Calculated properties

Formula & System & Method & Remark & Core-level Co 2p3/2 binding-energy shift (relative to the substrate's own line) [eV] & Initial-state part of the Co 2p3/2 shift (relative to the substrate's own line) [eV] & Final-state (screening) part of the Co 2p3/2 shift (relative to the substrate's own line) [eV] \\
\hline
adsorbate-free (111) surface of CoSi2 with Si/Co/Si as its top three atomic layers & surface Co atom (bonded to 7 Si, and to Sn of the adsorbate; 0.4 Å below the adsorbate-free surface's top heavy atom) beside reacted Sn(NMe2)4 (split into C6H18N3Sn (on Co and Si) and C2H6N (on Si)), coverage = 0.91/nm2 & r²SCAN ΔSCF on r²SCAN+rVV10 geometries & its lab check passed, but had no case like this; other products may be lower & -0.21 & -0.06 & -0.15 \\